Simulation summary

interstitial H in amorphous In-Sn-O with an In/Sn atomic ratio of 5/1 (155-atom sample no. 4, Fermi level at the conduction band minimum, against ½H2) was studied in r2SCAN (remark: a learned potential made the glass; not checked against measurements), where its formation energy E^f[X^q] of the lowest-energy site, q = +1 equals -1.98 eV and its E_form at the most stable site (q = -1, hydride only for q = -1) equals 0.83 eV.